Compound; Space group; Case; Functional; Remark; Result
nickel diphosphide; Pnnm, #58; Pt_Ni center, substitution level 1/8; BLYP; -; D(E) averaged from about 0.4 eV below to about 0.4 eV above EF 0.225 states/eV per atom
Al7P5As2; R3m, #160; Va_As (q = 0) center (site 1 of 2), 56-atom host supercell, chemical potentials taken from the elemental phases; LAK; doubtful: it includes the strain energy of another functional's geometry; formation enthalpy 4.3 eV